{"compound": "Al2PAs", "space_group": "R3m", "system": "(11-20) plane strained biaxially by -1.2%", "method": "PBEsol", "unit-cell parameter a [angstrom]": 3.914, "unit cell dimension c [angstrom]": 19.08, "mass density [g/cm^3]": 3.114, "average distance from each atom to its closest neighbor [angstrom]": 2.375, "shortest As–X distance (X in the first shell) [angstrom]": 2.416, "d_max from As to its first coordination shell [angstrom]": 2.437}
{"compound": "SnTiS2Se2", "space_group": "P3m1", "system": "(0001) plane strained biaxially by -2%", "method": "PBE+D3(BJ)", "unit-cell parameter a [angstrom]": 3.534, "unit cell dimension c [angstrom]": 11.89, "mass density [g/cm^3]": 5.018, "average distance from each atom to its closest neighbor [angstrom]": 2.530, "shortest S–X distance (X in the first shell) [angstrom]": 2.422, "d_max from S to its first coordination shell [angstrom]": 2.550}
{"compound": "ditungsten pentoxide (W2O5)", "space_group": "Cmmm", "system": "(001) plane strained biaxially by -0.5%", "method": "rev-vdW-DF2", "unit-cell parameter a [angstrom]": 3.932, "cell length b [angstrom]": 12.08, "unit cell dimension c [angstrom]": 3.809, "mass density [g/cm^3]": 8.215, "average distance from each atom to its closest neighbor [angstrom]": 1.909, "shortest O–X distance (X in the first shell) [angstrom]": 1.871}
{"compound": "NbNF", "space_group": "Cmmm", "method": "PBEsol", "unit-cell parameter a [angstrom]": 6.714, "cell length b [angstrom]": 7.551, "unit cell dimension c [angstrom]": 2.971, "mass density [g/cm^3]": 5.552, "average distance from each atom to its closest neighbor [angstrom]": 2.040}
{"compound": "Tm2Fe3RuGe4", "space_group": "P-4m2", "method": "PBE", "unit-cell parameter a [angstrom]": 4.008, "unit cell dimension c [angstrom]": 10.18}
{"compound": "SnZrS2Se2", "space_group": "Pm", "method": "PBE+D3(BJ)", "unit-cell parameter a [angstrom]": 5.940, "cell length b [angstrom]": 3.697, "unit cell dimension c [angstrom]": 6.569, "mass density [g/cm^3]": 4.974, "average distance from each atom to its closest neighbor [angstrom]": 2.585, "conventional-cell β [°]": 91.31}
{"compound": "SnTaSe4", "system": "two-dimensional (2D) nanosheet", "method": "PBE", "unit-cell parameter a [angstrom]": 3.685, "cell length b [angstrom]": 6.813, "average distance from each atom to its closest neighbor [angstrom]": 2.633, "separation of the outermost nuclei along the surface normal [angstrom]": 3.130, "shortest Se–X distance (X in the first shell) [angstrom]": 2.595, "d_max from Se to its first coordination shell [angstrom]": 2.816}
{"compound": "CdMg3O4", "space_group": "Pm-3m", "method": "PBE", "unit-cell parameter a [angstrom]": 4.436, "mass density [g/cm^3]": 4.742, "average distance from each atom to its closest neighbor [angstrom]": 2.218, "shortest Cd–X distance (X in the first shell) [angstrom]": 2.218, "d_max from Cd to its first coordination shell [angstrom]": 2.218}